DFT results

LaY2Sb2 (P4/mbm) / r2SCAN+rVV10 (remark: metallic, and in good metals electrons carry most of the heat) / B/G ratio 1.50 / longitudinal speed of sound 4.34 km/s / sound velocity vT (shear mode) 2.58 km/s / Debye-averaged speed of sound 2.85 km/s / Debye temperature 276 K / minimum lattice thermal conductivity 0.56 W/(m·K)
Au3Al (C2/m) / r2SCAN / interband ε2 at 0.5 eV 40 / interband ε2 at 0.75 eV 33 / interband ε2 at 1 eV 47 / interband ε2 at 1.25 eV 27 / interband ε2 at 1.5 eV 19 / interband ε2 at 2 eV 13
MnAuSe4 (P2/m) / HSE06 / calculated band-gap energy 0.00 eV
Mg3ZrRh2 (Amm2) / r2SCAN / Fermi-level density of states 0.36 per eV per atom
Fe(SO4)2 (P1) / r2SCAN+U / shear elastic modulus 21.5 GPa / elastic modulus 52.7 GPa / transverse contraction ratio 0.22 / density 2.82 g/cm³ / bulk modulus 31.7 GPa / universal elastic anisotropy index 0.46
Y2Zn6Al (C2/m) / r2SCAN / average volume per atom 17.8 Å³ per atom
Sc3Co2Ge4 (C2/m) / r2SCAN / Fermi-level density of states 0.53 per eV per atom
Cs2ReO3Cl3 (Pnma) / r2SCAN+rVV10 / shear elastic modulus 8.3 GPa / elastic modulus 21.7 GPa / transverse contraction ratio 0.31 / density 4.47 g/cm³ / bulk modulus 18.7 GPa / universal elastic anisotropy index 0.34
SrRh2 (P6_3/mmc) / r2SCAN / ωp 4.01 eV / square root of the mean-square Fermi velocity 4.16 ×10⁵ m/s / ρ0 × λ 13.7 ×10⁻¹⁶ Ω m² / minimum plasma energy ħω_p 3.11 eV / Drude plasma energy (maximum over directions) 4.40 eV / ρ0λ along the best axis 12.1 ×10⁻¹⁶ Ω m²
SrPtSn2Ge (I4mm) / r2SCAN / mean Bader basin volume V_Bader of Sr 19.9 Å^3 / mean Bader basin volume V_Bader of Pt 28.0 Å^3 / mean Bader basin volume V_Bader of Sn 24.6 Å^3 / mean Bader basin volume V_Bader of Ge 23.9 Å^3
Tb3Zn11 (Immm) / r2SCAN / unscreened free-carrier plasma energy ħω_p 4.13 eV / minimum Drude plasma frequency over polarization directions 3.43 eV / lowest plasmon frequency 13.40 eV / plasmonic figure of merit −ε′/ε″ at 633 nm 0.42 / solar-weighted absorptance of an optically thick sample 37 % / luminous transmittance of a 10 nm thick film 23 %
C12H11Br2NO4 (P-1) / r2SCAN+rVV10 / average volume per atom 10.9 Å³ per atom